Computed values

C12H10O2PbS2 [P21/c, #14]; r2SCAN+rVV10; mean atoms-in-molecules (AIM) basin volume for Pb: 27.4 Å^3; mean atoms-in-molecules (AIM) basin volume for H: 5.1 Å^3; mean atoms-in-molecules (AIM) basin volume for C: 10.0 Å^3; mean atoms-in-molecules (AIM) basin volume for O: 16.2 Å^3; mean atoms-in-molecules (AIM) basin volume for S: 27.5 Å^3
MgRh2Al10 [Cmcm, #63]; r2SCAN; mean atoms-in-molecules (AIM) basin volume for Mg: 6.7 Å^3; mean atoms-in-molecules (AIM) basin volume for Rh: 36.6 Å^3; mean atoms-in-molecules (AIM) basin volume for Al: 12.6 Å^3
Hf2TiCo2Si3 [Cmcm, #63]; r2SCAN; mean atoms-in-molecules (AIM) basin volume for Hf: 13.8 Å^3; mean atoms-in-molecules (AIM) basin volume for Ti: 11.3 Å^3; mean atoms-in-molecules (AIM) basin volume for Co: 13.8 Å^3; mean atoms-in-molecules (AIM) basin volume for Si: 16.7 Å^3
BiNbNiSe3 [P21/m, #11]; r2SCAN; mean atoms-in-molecules (AIM) basin volume for Bi: 33.5 Å^3; mean atoms-in-molecules (AIM) basin volume for Ni: 12.4 Å^3; mean atoms-in-molecules (AIM) basin volume for Nb: 13.3 Å^3; mean atoms-in-molecules (AIM) basin volume for Se: 28.6 Å^3
Sc3Ag2Sn4 [C2/m, #12]; r2SCAN; mean atoms-in-molecules (AIM) basin volume for Sc: 12.8 Å^3; mean atoms-in-molecules (AIM) basin volume for Ag: 22.2 Å^3; mean atoms-in-molecules (AIM) basin volume for Sn: 30.6 Å^3
BaAu2GaGe [I-4m2, #119]; r2SCAN; mean atoms-in-molecules (AIM) basin volume for Ba: 25.9 Å^3; mean atoms-in-molecules (AIM) basin volume for Au: 26.9 Å^3; mean atoms-in-molecules (AIM) basin volume for Ga: 17.2 Å^3; mean atoms-in-molecules (AIM) basin volume for Ge: 19.3 Å^3
InCrSeF2 [P4/mmm, #123]; r2SCAN; mean atoms-in-molecules (AIM) basin volume for In: 23.0 Å^3; mean atoms-in-molecules (AIM) basin volume for Cr: 10.2 Å^3; mean atoms-in-molecules (AIM) basin volume for Se: 26.9 Å^3; mean atoms-in-molecules (AIM) basin volume for F: 14.3 Å^3
Fe2Ni6Ga [C2/m, #12]; r2SCAN; mean atoms-in-molecules (AIM) basin volume for Fe: 10.4 Å^3; mean atoms-in-molecules (AIM) basin volume for Ni: 11.3 Å^3; mean atoms-in-molecules (AIM) basin volume for Ga: 11.7 Å^3
LaIrCuIn5 [Imm2]; r2SCAN; mean atoms-in-molecules (AIM) basin volume for La: 24.9 Å^3; mean atoms-in-molecules (AIM) basin volume for Ir: 25.2 Å^3; mean atoms-in-molecules (AIM) basin volume for Cu: 18.4 Å^3; mean atoms-in-molecules (AIM) basin volume for In: 22.3 Å^3
Mn5Fe5C4 [P1, #1]; r2SCAN; mean atoms-in-molecules (AIM) basin volume for Mn: 9.6 Å^3; mean atoms-in-molecules (AIM) basin volume for Fe: 10.3 Å^3; mean atoms-in-molecules (AIM) basin volume for C: 9.4 Å^3
HfPd7P2 [I4/mmm]; r2SCAN; mean atoms-in-molecules (AIM) basin volume for Hf: 12.5 Å^3; mean atoms-in-molecules (AIM) basin volume for Pd: 16.5 Å^3; mean atoms-in-molecules (AIM) basin volume for P: 13.2 Å^3
ScHf3Pt4 [Pm]; r2SCAN; mean atoms-in-molecules (AIM) basin volume for Sc: 10.4 Å^3; mean atoms-in-molecules (AIM) basin volume for Hf: 13.4 Å^3; mean atoms-in-molecules (AIM) basin volume for Pt: 24.6 Å^3
Cs2U3RuO12 [R-3m, #166]; r2SCAN; mean atoms-in-molecules (AIM) basin volume for Cs: 40.1 Å^3; mean atoms-in-molecules (AIM) basin volume for U: 14.3 Å^3; mean atoms-in-molecules (AIM) basin volume for Ru: 10.6 Å^3; mean atoms-in-molecules (AIM) basin volume for O: 15.8 Å^3
RbCaNpCl6 [P-31c]; r2SCAN+U; mean atoms-in-molecules (AIM) basin volume for Rb: 30.0 Å^3; mean atoms-in-molecules (AIM) basin volume for Ca: 13.2 Å^3; mean atoms-in-molecules (AIM) basin volume for Np: 21.5 Å^3; mean atoms-in-molecules (AIM) basin volume for Cl: 37.4 Å^3
Cu2Au4Zn5 [P2/m, #10]; r2SCAN; mean atoms-in-molecules (AIM) basin volume for Cu: 11.5 Å^3; mean atoms-in-molecules (AIM) basin volume for Au: 20.1 Å^3; mean atoms-in-molecules (AIM) basin volume for Zn: 13.0 Å^3
LiCoN [Pnma, #62]; r2SCAN; mean atoms-in-molecules (AIM) basin volume for Li: 3.3 Å^3; mean atoms-in-molecules (AIM) basin volume for Co: 13.4 Å^3; mean atoms-in-molecules (AIM) basin volume for N: 13.5 Å^3